Calculated properties

Compound, Space group, Case, Functional, Remark, Surface energy σ [J m⁻²]
ordered Ga0.4Al0.6As, "Cm, #8", "(11-20)-oriented surface, 6.0 Å slab", DFT (LDA), doubtful: it includes the strain energy of another functional's geometry, 0.92
WMo, Cmmm, "(010) surface, 4.4 Å film", LDA (VWN), doubtful: it includes the strain energy of another functional's geometry, 3.30